Task: estimate the GGA-PBEsol result for monoclinic YP₅ (No. 11) (+3% uniaxial deformation along [100]).
Answer: volume per atom 20 Å³ per atom

Q: What does PBEsol+DMFT give for monoclinic Cr₅Te₆Se₂ (No. 12)?
A: The calculated band gap is 0.0 eV.

Task: estimate the r²SCAN result for orthorhombic MgCd₂SSe₂ (No. 36).
Answer: calculated minimum direct energy gap 2.023 eV

Q: What does HSE give for hexagonal Mn₂N (No. 194)?
A: The density of electronic states g(E) within roughly 0.2 eV on either side of the Fermi level is 0.472 states/eV per atom, the G_H is 218.2 GPa, the Young's modulus E in the Hill approximation is 531.9 GPa, the elastic constant C11 is 578.8 GPa, the elastic constant C12 is 155.5 GPa and the elastic constant C13 is 162.8 GPa.

Task: estimate the AM05 result for ScInO3 (R-3).
Answer: calculated minimum direct energy gap 3.075 eV

Task: estimate the HSE result for tetragonal OsAl₂B₂ (No. 127).
Answer: volume per atom 10 Å³ per atom

Q: What does SG4 give for ScZrP2 (R-3m) (+2.4% uniaxial strain along [0001])?
A: The density of electronic states g(E) within roughly 0.2 eV on either side of the Fermi level is 0.377 states/eV per atom, the ⟨v_F⟩ is 6.299 10⁵ m/s, the E_strain is 4.084 meV/atom and the uniaxial stress (+ tensile, − compressive) is 3.164 GPa.

Task: estimate the PET-MAD-S 1.6 (machine-learned potential) result for monoclinic MgAg₂SiS₂Se₂ (No. 5).
Answer: minimum optical phonon frequency ω_min at the Γ point (imaginary modes negative) 41.85 1/cm

Q: What does HSE give for rhombohedral HfZr₇C₄O (No. 160)?
A: The E_form is -1.2 eV atom⁻¹.

Q: What does SOGGA give for Pb2Cd2STe3 (C2/m) (remark: doubtful: it includes the strain energy of another functional's geometry)?
A: The E_form is -0.3 eV atom⁻¹.

Q: What does GGA-PBEsol give for rhombohedral CsIO₃ (No. 160)?
A: The minimum optical phonon frequency ω_min at the Γ point (imaginary modes negative) is 81.88 1/cm.

Q: What does r²SCAN give for tetragonal TaPt₂Al₅ (No. 139)?
A: The volume per atom is 15 Å³ per atom.

Task: estimate the GGA-PBEsol result for cubic NaAg₂AlF₆ (No. 225).
Answer: E_form -2.3 eV atom⁻¹

Q: What does GGA-PBEsol give for EuAu3Ga (I4mm)?
A: The density of electronic states g(E) within roughly 0.2 eV on either side of the Fermi level is 1.303 states/eV per atom, the spin polarisation near the Fermi level is 69.25 % and the largest atomic spin magnetic moment is 6.518 μB.

Task: estimate the evGW0@PBEsol result for monoclinic C₂F₃N (No. 14) (pressure: 1.5 GPa).
Answer: calculated band gap 12.1 eV

Q: What does r2SCAN+rVV10 give for monoclinic HfZrPtTe₆ (No. 8)?
A: The mass per unit volume is 7.653 g/cm3, the mean nearest-neighbour (NN) spacing is 2.759 Å, the cell parameter a is 15.37 Å, the b-axis length is 3.988 Å, the unit-cell parameter c is 9.161 Å and the angle between the a and c axes of the conventional cell is 108.1 °.